Simulation summary

Q: What does AM05 give for Hg6SeSTe4 (Cm, no. 8)?
A: The energy of mixing ΔE_mix (reference states: Hg3SeTe2 and Hg3STe2, both in space group Cm) is 0.429 meV per atom.